{"formula": "Zr2PtNiSi4", "sg": "Pm", "case": "+3% biaxial strain in the (100) plane, other dimensions held", "xc": "PBEsol", "computed bandgap energy [eV]": 0.00}
{"formula": "ferroelectric perovskite CdTiO3", "sg": "Pna21", "measured": "CdTiO3 (phase not stated): band gap = 2.8 eV", "xc": "PBEsol", "computed bandgap energy [eV]": 2.41}
{"formula": "YPt2Ge2", "sg": "P4/nmm", "case": "at 6 GPa", "xc": "HSE06", "computed bandgap energy [eV]": 0.00}
{"formula": "TaCu2Al5", "sg": "I4/mmm", "case": "at 6 GPa", "xc": "HSE06", "computed bandgap energy [eV]": 0.00}
{"formula": "RhNiPt2Al4", "sg": "Imm2", "case": "-0.8% uniaxial strain along [010]", "xc": "HSE06", "computed bandgap energy [eV]": 0.00}
{"formula": "Cu2CdHfSe4", "sg": "I-42m", "case": "+1% uniaxial strain along [001]", "xc": "TASK", "computed bandgap energy [eV]": 1.46}
{"formula": "MgSc2TiO", "sg": "P4/mmm", "xc": "PBEsol", "computed bandgap energy [eV]": 0.00}
{"formula": "V2GaC", "sg": "P63/mmc", "case": "-1% uniaxial strain along [1-100]", "xc": "PBEsol", "computed bandgap energy [eV]": 0.00}
{"formula": "SrCdH4F8", "sg": "F222", "xc": "EV93", "computed bandgap energy [eV]": 6.25}
{"formula": "Ni2AuSn4", "sg": "R-3m", "case": "+1.2% biaxial strain in the (11-20) plane", "xc": "LDA", "computed bandgap energy [eV]": 0.00}
{"formula": "YAgSn", "sg": "P63mc", "xc": "WC", "computed bandgap energy [eV]": 0.00}
{"formula": "HfS2", "sg": "Pca21", "measured": "HfS2 (P-3m1): band gap = 1.96 eV", "xc": "HSE06", "computed bandgap energy [eV]": 1.95}